Computed values

formula & symmetry & theory & volume per atom [Å³/atom] \\
\hline
Mg2BiCl & R3m & DFT (PBEsol) & 26 \\